compound	symmetry	system	theory	atomic volume [Å^3/atom]
Mg₂Zn₃SSe₄	#160	biaxial ε∥ = +1.5%, (10-10) plane	PET-MAD-S 1.6 (machine-learned potential)	23.9